Calculated properties

Formula; Space group; Method; Average volume per atom [Å³/atom]
Ge2 Si2 Ti1 V1; F222; rev-vdW-DF2; 14